Calculated properties

[HSE06 on r2SCAN geometries] InGaZnO4 in the amorphous state, Zn atom (bonded to 4 O; 3.31 Å from the defect) at an O vacancy holding one H (charge +1; as H on metal; the missing O was bonded to 1 In and 2 Ga; nearest metals Ga at 1.9 Å, Ga at 2.1 Å, In at 2.3 Å, Zn at 2.8 Å and Zn at 3.1 Å) (remark: such values missed their lab check; a learned potential made the glass; includes a lasting rearrangement of the glass): ⁶⁷Zn quadrupole coupling C_Q (eQV_zz/h) = 25.5 MHz
[transition-state theory on ωB97M-V//r2SCAN+rVV10] methylated amorphous SiO2 (a model of SiOCH), with 2.8 Si-CH3 and 1.4 OH per nm², SiCl4 adsorbed, 1.45 nm² cell, gas at 10 Pa (remark: not checked against measurements; one patch of a glass that a learned potential made; the slab may have a lower form): log10 of the equilibrium fractional coverage of the molecular (non-dissociated) precursor state at 250 °C, ignoring its reactions = -7.7
[RPBE//rev-vdW-DF2] the reaction CH2NC* + O* → CHNC* + OH* on Ru(0001): E_act vs. separately adsorbed reactants = 1.80 eV
[DD-PBE0 on HSE06 geometries] β-Si3N4, C_Si–V_Si center, charge 0, spin 1, about C1 symmetry (remark: the ground state is unsure): combined contribution of all carbon atoms to the net spin magnetisation = 0.00 electrons, combined contribution of all nitrogen atoms to the net spin magnetisation = 1.96 electrons, combined contribution of all silicon atoms to the net spin magnetisation = 0.04 electrons
[r2SCAN with a full core hole] amorphous indium gallium zinc oxide with an atomic ratio of In:Ga:Zn = 1:3:6, O atom (neighbours Ga at 1.86 Å (which has 4 O), Zn at 1.92 Å (3 O), Zn at 2.13 Å (4 O), In at 2.29 Å (6 O); 2.5 Å from the defect) at an O vacancy (charge +2; the missing O was bonded to 1 Ga and 3 Zn; nearest metals Zn at 2.2 Å, Ga at 2.5 Å, Zn at 2.6 Å, Zn at 2.7 Å and Zn at 3.4 Å) (remark: such values missed their lab check; a learned potential made the glass): E_onset(with defect) − E_onset(without defect) for the same atom's O K-edge absorption = 0.20 eV, O K-edge XAS centroid shift vs. the same atom in the defect-free structure = 0.20 eV
[HSE06] polar orthorhombic (Pca21) HfO2 with Ti on 9.38% of the cation sites, stress-free, one quasi-random Hf29Ti3O64 cell, single domain, axis 1 the long one and 3 along the polarization as counted from fluorite (remark: not checked against measurements): elastic stiffness coefficient c11 (Voigt notation) = 272 GPa, elastic stiffness coefficient c22 (Voigt notation) = 400 GPa, elastic stiffness coefficient c33 (Voigt notation) = 394 GPa, elastic stiffness coefficient c23 (Voigt notation) = 120 GPa, elastic stiffness coefficient c13 (Voigt notation) = 63 GPa, elastic stiffness coefficient c12 (Voigt notation) = 100 GPa
[HSE06 on r2SCAN geometries] amorphous In-Ga-Zn oxide (In:Ga:Zn = 4:2:3), In atom (neighbours O at 2.10, 2.13, 2.14, 2.28 and 2.37 Å; H at 1.91 Å; nearest metal Ga at 3.04 Å; 1.91 Å from the defect) at an O vacancy holding one H (charge -1; as H on metal; the missing O was bonded to 3 In and 1 Zn; nearest metals In at 2.2 Å, In at 2.2 Å, Zn at 2.3 Å, In at 2.3 Å and Ga at 3.2 Å) (remark: such values missed their lab check, which had only other elements; a learned potential made the glass; it may ionize in a larger cell; metals trap two of the electrons, and in HSE06 such forms are almost never as stable as charge +1): indium-115 quadrupolar coupling C_Q = 191 MHz, quadrupolar asymmetry parameter ηQ = 0.50
[r2SCAN+rVV10] one Rh atom on free-standing pristine monolayer h-BN, at 6% biaxial tension (remark: this method missed its lab check): maximum binding energy over all sites, relative to the free atom (positive = bound) = 1.49 eV, relative energy of the permeation transition state (reference: isolated atom) = 1.80 eV, energy relative to bulk Rh at its deepest site = 4.30 eV, formation energy of the pass-through transition state, referenced to bulk Rh = 7.58 eV
[r2SCAN on r2SCAN+rVV10 geometries] bare Si(100), with buckled dimers (p(2×2)), Ga atom (bonded to 3 Cl, and to Si of the surface) of intact adsorbed GaCl3, coverage 0.85 per nm² (remark: partly dissociated, with a bond stretched by over 18%; at best metastable, as a reacted form is lower): Bader charge on Ga in the ground state = 0.98 e
[RPBE//rev-vdW-DF2] reaction Co(Me-amd)2(g) + 4 SiH3Cl(g) → CoSi2(s) + HMe-amd(g) + CH3NCNCH3(g) + 2 SiCl2(g) + 1/2 C2H4(g) + 6 H2(g), HMe-amd: N,N'-dimethylacetamidine, Me-amd: N,N'-dimethylacetamidinate (remark: this method missed its lab check, putting depositions too far uphill): reaction energy (electronic) = 1.31 eV, reaction free energy at 200 °C with each gas at 1 bar = -2.22 eV, reaction free energy at 300 °C with each gas at 1 bar = -2.88 eV, reaction free energy at 400 °C with each gas at 1 bar = -3.54 eV
[optB88-vdW//rev-vdW-DF2] tetragonal WSi2(001) surface in I4/mmm, outer planes as cut: W/Si/Si/W at depths of 0.0/1.3/2.6/3.9 Å, axes: 3.2 × 3.2 × 7.9 Å (remark: not checked against measurements): surface energy γ (at mid-range chemical potentials) = 4.21 J/m2
[PBEsol ΔSCF on r2SCAN+rVV10 geometries] hydroxyl-terminated monoclinic HfO2 (-111) (terminal OH: 2.3 nm⁻², bridging OH: 2.3 nm⁻², H2O: 2.3 nm⁻²), C atom (in C2H3O2; bonded to 2 O and C) of reacted acetic acid (split into C2H3O2 (on Hf) and H (on O)), coverage 0.76 per nm² (remark: not checked against measurements; other products may be lower; less sure, as electrons probably drifted into a level that the hole pulls down): C 1s core-level shift (CLS) from the line of C with bonds to 2 O and to C in gas-phase AcOH = -1.76 eV